Computed values

According to r²SCAN, a CdIn₄P₄Se(112̄0) slab (space group R3m, No. 160) (6.3 Å slab) has a surface energy of 0.69 J/m^2. According to EAM (force field), a Fe₂Pt₂Pd₅(010) slab (space group C2/m, No. 12) (7.6 Å slab) has a surface energy of 1.96 J/m^2. At the MS-PBEl level, a CaYPt₂(110) slab (space group P4/mmm, No. 123) (12.2 Å slab) (remark: doubtful) shows a DOS within ~0.2 eV of EF of 0.533 states/eV per atom. At the HISS level, Ti₄O₅ (space group I4/m, No. 87) shows a DOS within ~0.4 eV of EF of 0.202 states/eV per atom. At the HSEsol level, a TiPt₂Zn₂(110) slab (space group C2/m, No. 12) (9.8 Å slab) shows a DOS within ~0.2 eV of EF of 0.494 states/eV per atom. According to PBEsol, Mg3La2YAg3 (space group Amm2) (remark: doubtful) has an energy of mixing ΔE_mix (reference states: MgLaAg and MgYAg, both in space group P6̄2m) of 7.256 meV per atom. At the HSE06 level, Ti_Sb in famatinite (Cu₃SbS₄) (substituted fraction x = 1/4) shows a ΔE_sub of -2.85 eV. At the mBEEF level, a Sr₂Ag₂In(010) slab (space group C2/c, No. 15) (6.1 Å slab) (remark: doubtful: it includes the strain energy of another functional's geometry) shows a surface energy of 0.63 J/m^2. At the r²SCAN level, Sn substituting for Sc (15-fold site) in Sc5Si3 (space group P63/mcm) (1 in 20) shows a DOS within ~0.4 eV of EF of 0.581 states/eV per atom. According to r²SCAN, neutral V_Cr in Cr₂Ir₉Ni (space group P4/mmm, No. 123) (vs. pure elements, 48 atoms/cell) (remark: doubtful) has a defect formation enthalpy ΔHf of 3.21 eV. According to r²SCAN, Ag₂SbF₈ (space group C2/m, No. 12) has a ΔHf of -1.96 eV/atom. According to r2SCAN+rVV10, Co₂S₂₅ (space group P1, No. 1) (far configuration) has a M_tot per cell of 2 Bohr magnetons and a max. atomic spin moment ms of 1.680 Bohr magnetons. According to r²SCAN, neutral Y_Au in Y₂AuZn₅ (space group P2₁/m, No. 11) (supercell size: 32 atoms) has a DOS within ~0.4 eV of EF of 0.522 states/eV per atom. At the WC level, a Sr₃Mg₂Au₃Sn(010) slab (space group Amm2, No. 38) (13.5 Å slab) shows a DOS within ~0.2 eV of EF of 0.636 states/eV per atom. At the r²SCAN level, a neutral Cl vacancy in a sheet of CdCl2 (36-atom cell) (remark: doubtful) shows an IP of 5.64 eV. At the HSEsol level, a neutral Hf vacancy in Hf2CSi (space group P63/mmc) (32-atom cell) shows a DOS within ~0.4 eV of EF of 0.245 states/eV per atom.